1. Zn2SnO4 (P4122) with Zr on 3.12% of the Zn sites (7.7×10²⁰ cm⁻³), periodic array of neutral dopants, site beside 6 O, at the undoped r2SCAN lattice, site symmetry 2, no spin-orbit coupling: LAK on r2SCAN geometries (remark: not checked against measurements; another form is close in energy, and other methods may prefer it) penetration of the Fermi level into the conduction band of the impurity-free host with as many electrons in a uniform positive background 1.366 eV
2. Zr-doped In2O3 (Ia-3, 4.8×10²⁰ cm⁻³, 1.56% of In sites substituted), periodically repeated neutral dopants, site with 6 O neighbors and point symmetry 2, r2SCAN lattice constants of the pristine host, no SOC: DFT (r2SCAN) (remark: not checked against measurements; another form is close in energy, and other methods may prefer it) εF − εc 0.825 eV
3. heavily phosphorus-doped In2O3 (Ia-3) with 6.25% indium-site substitution (1.9×10²¹ cm⁻³), periodically repeated neutral dopants, site with 6 O neighbors and point symmetry 2, r2SCAN lattice constants of the pristine host, no SOC: DFT (r2SCAN) (remark: not checked against measurements; the host is distorted throughout the cell) rigid-band EF − E_CBM of the pure host at equal electron concentration 2.309 eV, rigid-band density of states at the Fermi level of the undoped host at the same electron concentration 3.8e+21 per eV per cm³
4. InSb (F-43m) with Si on 6.25% of the In sites (9.0×10²⁰ cm⁻³), periodic array of neutral dopants, at the undoped r2SCAN+rVV10 lattice, no spin-orbit coupling: TASK on r2SCAN geometries (remark: not checked against measurements; the Fermi level is uncertain; the sampled k-points may miss some valleys) εF − εc 1.132 eV
5. In-site-doped InN (P63mc, [C]/([C]+[In]) = 6.25%, N_C = 2.0×10²¹ cm⁻³), periodic neutral dopants, r2SCAN lattice of the undoped material, dopant site symmetry m, SOC not included: DFT (r2SCAN) (remark: not checked against measurements; the host is distorted throughout the cell) rigid-band EF − E_CBM of the pure host at equal electron concentration 2.065 eV, rigid-band density of states at the Fermi level of the undoped host at the same electron concentration 3e+21 per eV per cm³
6. ZnTe (F-43m) with I on 6.25% of the Te sites (1.1×10²¹ cm⁻³), periodic array of neutral dopants, at the undoped r2SCAN+rVV10 lattice, no spin-orbit coupling: LAK on r2SCAN geometries (remark: not checked against measurements) rigid-band EF − E_CBM of the pure host at equal electron concentration 0.572 eV, rigid-band density of states at the Fermi level of the undoped host at the same electron concentration 8.3e+21 per eV per cm³
7. SrTiO3 in the cubic Pm-3m structure with 6.25% of the Ti atoms replaced by Sb (1.0×10²¹ cm⁻³), periodically doped with neutral impurities, r2SCAN cell parameters from before doping, excluding SOC: TASK on r2SCAN geometries (remark: not checked against measurements; forms that distort the whole host were lower) rigid-band EF − E_CBM of the pure host at equal electron concentration 0.137 eV, rigid-band density of states at the Fermi level of the undoped host at the same electron concentration 1.5e+22 per eV per cm³
8. InGaZnO4 (R3m) with Si on 4% of the Zn sites (4.9×10²⁰ cm⁻³), crystal with Ga and Zn in separate layers, periodic array of neutral dopants, at the undoped r2SCAN lattice, site symmetry m, no spin-orbit coupling: TASK on r2SCAN geometries (remark: not checked against measurements) εF − εc 1.040 eV
9. BAs:Ge (F-43m, N_Ge = 5.7×10²⁰ cm⁻³, 1.56% of B sites), periodically doped with neutral impurities, r2SCAN cell parameters from before doping, excluding SOC: TASK on r2SCAN geometries (remark: not checked against measurements) εF − εc 0.164 eV
10. I-substituted R3m InGaZnO4 (O-site fraction 1.56%, dopant density 7.7×10²⁰ cm⁻³), Ga and Zn in different layers, q = 0 dopant with periodic images, nearest neighbors 1 Ga and 3 Zn, r2SCAN lattice of the undoped host, no SOC: LAK on r2SCAN geometries (remark: not checked against measurements) εF − εc 0.988 eV
11. Zn2SnO4 (P4122) with 12.5% of the Zn sites occupied by Ga (3.1×10²¹ cm⁻³), periodically repeated neutral dopants, site with 6 O neighbors and point symmetry 2, r2SCAN lattice constants of the pristine host, no SOC: TASK on r2SCAN geometries (remark: not checked against measurements; another form is close in energy, and other methods may prefer it) penetration of the Fermi level into the conduction band of the impurity-free host with as many electrons in a uniform positive background 1.843 eV
12. GaAlAs2 (P-4m2) with Se on 3.12% of the As sites (6.8×10²⁰ cm⁻³), ordered alloy, periodic array of neutral dopants, at the undoped r2SCAN lattice, no spin-orbit coupling: DFT (r2SCAN) (remark: not checked against measurements; the sampled k-points may miss some valleys) εF − εc 0.451 eV
13. N-site-doped InN (P63mc, [Se]/([Se]+[N]) = 6.25%, N_Se = 2.0×10²¹ cm⁻³), periodically doped with neutral impurities, r2SCAN cell parameters from before doping, excluding SOC: TASK on r2SCAN geometries (remark: not checked against measurements) penetration of the Fermi level into the conduction band of the impurity-free host with as many electrons in a uniform positive background 2.095 eV
14. heavily bromine-doped In2O3 (Ia-3) with 4.17% oxygen-site substitution (1.9×10²¹ cm⁻³), periodically doped with neutral impurities, r2SCAN cell parameters from before doping, excluding SOC: DFT (r2SCAN) (remark: not checked against measurements) εF − εc 1.680 eV
15. α-phase Ga2O3 (space group R-3c) with 3.12% of the Ga atoms replaced by Ta (1.3×10²¹ cm⁻³), periodic neutral dopants, r2SCAN lattice of the undoped material, dopant site symmetry 1, SOC not included: TASK on r2SCAN geometries (remark: not checked against measurements; another form is close in energy, and other methods may prefer it; dopant states pin the Fermi level, so the carrier count is an estimate) rigid-band EF − E_CBM of the pure host at equal electron concentration 0.904 eV, rigid-band density of states at the Fermi level of the undoped host at the same electron concentration 1.5e+21 per eV per cm³
16. γ-polytype InSe (R3m) where Br occupies 3.12% of the Se sites, dopant density 5.3 × 10²⁰ cm⁻³, layered bulk, ordered neutral dopant array, 3m site with 3 nearest In in its layer's upper half along z, undoped-host r2SCAN+rVV10 cell, no SOC: r2SCAN on r2SCAN+rVV10 geometries (remark: not checked against measurements; another form is close in energy, and other methods may prefer it) rigid-band EF − E_CBM of the pure host at equal electron concentration 0.771 eV, rigid-band density of states at the Fermi level of the undoped host at the same electron concentration 4.9e+21 per eV per cm³